Calculated properties

## Mo2AlC MAX phase
r²SCAN+rVV10 results
calculated density: 7.30 g cm⁻³
energy above the lowest-energy combination of other phases: 72 meV atom⁻¹
cohesive energy E_c: 6.04 eV per atom
N(E_F): 0.42 per eV per atom

## CsKPa2Se6 [R32]
r²SCAN+rVV10 results
atomic volume: 32 Å³/atom

## FeMoO4 [I-4m2]
r²SCAN+U results
theoretical direct gap E_g^dir: 2.06 eV

## marcasite-type NaO2
hybrid DFT (HSE06) results
theoretical direct gap E_g^dir: 2.66 eV

## PbCl2-type ThS2 [Pnma]
HSEsol results
theoretical direct gap E_g^dir: 1.54 eV
calculated density: 7.53 g cm⁻³
energy above the lowest-energy combination of other phases: -115 meV atom⁻¹
measured: density = 7.3 g/cm³ (pycnometry)

## Mn3TeS2 [Cmcm]
DFT (r2SCAN) results
atomic volume: 20 Å³/atom

## MoO3 [P63], temperature: 1200
PET-MAD, by classical dynamics at 300 K results
linear thermal expansion coefficient at room temperature from molecular dynamics with a universal interatomic potential: 7.1 ×10⁻⁶ K⁻¹

## NH4H2PO2 [Cmme]
hybrid DFT (HSE06) results
theoretical E_g: 6.7 eV

## Sn9Si16O30S20 [C2]
r²SCAN+rVV10 results
calculated density: 3.21 g cm⁻³
cohesive energy E_c: 5.40 eV per atom

## HfPt2 [P63/mmc]
DFT (PBE) results
enthalpy of formation: -1.0 eV per atom

## CsReCl4 [C2/c]
r²SCAN+rVV10 results
maximal altermagnetic spin-splitting energy: 0.25 eV
average altermagnetic spin splitting: 0.059 eV
E(lowest non-altermagnetic order) − E(lowest altermagnetic order): 0.9 meV per magnetic atom

## Y3FeO6 [R3]
DFT (r2SCAN) results
theoretical E_g: 2.2 eV